HoOBr (holmium oxide bromide) (R-3m) by r²SCAN+rVV10 (remark: 4f moments left out) -> 2D magnetization M_2D of a freestanding layer 0 μB per nm²
titanium tantalum nitride (Ti3Ta2N4) (P-3m1) by r²SCAN -> mass density 9.62 g cm⁻³, E_hull (compound itself excluded from the hull) 30 meV atom⁻¹, cohesive energy of the solid 7.07 eV atom⁻¹, N(E_F) 0.38 per eV per atom
Cu2MgGeTe4 (I-42m) by derived from DFT (r²SCAN) -> energy gap E_g of the r²SCAN calculation used as input to G₀W₀ 0.37 eV
tin carbide (Sn5C) (P-1) by r²SCAN -> net magnetization 0.0 μB per atom
AgMg2(PO4)2 (P2_1/c) by r²SCAN -> volume per atom 12 A^3/atom
gallium bromide (Ga3Br5) (P4/mmm) by r²SCAN+rVV10 -> formation energy from the elements -0.6 eV atom⁻¹
Cu2SiO3 (P2_12_12_1) by r²SCAN -> volume per atom 15 A^3/atom
iron molybdenum fluoride (FeMoF6) (P2/c) by HSE -> formation energy from the elements -2.6 eV atom⁻¹
Cs3MoF8 (I-42m) by r²SCAN+U+rVV10 -> formation energy from the elements -3.0 eV atom⁻¹
β-cobalt(II) pyroarsenate (C2/m) by G0W0@HSE06 -> spin-conserving E_g^dir (G0W0/HSE06) 4.73 eV, CBM exchange splitting (G0W0, HSE06 starting point) 0.00 eV, HSE06+G0W0 band gap 4.73 eV, energy separation between spin-up and spin-down valence band maxima from one-shot GW on HSE06 0.00 eV
PdAs2S4 (P-3m1) by r²SCAN+rVV10 -> formation energy from the elements -0.1 eV atom⁻¹
chromium titanium oxide (Cr2TiO6) (P2_1) by r²SCAN+U -> modulus of elasticity in shear 113 GPa, elastic modulus 292 GPa
TlAg2AsS4 (I-42m) by r²SCAN -> mass density 5.44 g cm⁻³, E_hull (compound itself excluded from the hull) -3 meV atom⁻¹, cohesive energy of the solid 3.05 eV atom⁻¹
SrHfPtAu2 intermetallic (Pmmn) by r²SCAN -> net magnetization 0.0 μB per atom
Na2Se2O7(010) slab (P-1) by r²SCAN -> surface energy 0.2 J m-2
titanium vanadium manganese carbide (TiVMnC) (I4mm) by r²SCAN -> modulus of elasticity in shear 121 GPa, elastic modulus 284 GPa